Computed values

| Compound | Space group | System | Theory | Result |
|---|---|---|---|---|
| In2NTi2 | P63/mmc | double counting: fixed, bands: pbesol, kelvin: 600 | PBEsol+DMFT at 600 K with a fixed double counting, paramagnetic | DMFT bandgap Eg in the PM phase 0.0 eV; DMFT mass enhancement 1.18; electronic specific heat coefficient γ per formula unit from dynamical mean-field theory 8.1 mJ/(mol K²); largest persistent on-site moment along one axis in the paramagnetic DMFT solution 0.12 μ_B; largest instantaneous local magnetic moment along one axis from DMFT 1.57 μ_B |
| As2Sb4Se3 | P-3m1 | - | optB86b-vdW | average volume per atom 26.7 A^3/atom |